[r2SCAN] BaGd2PtO5 [P4/mbm]: unsigned quadrupole coupling constant (QCC) of Gd = 328 MHz, highest-frequency Gd NQR line = 164 MHz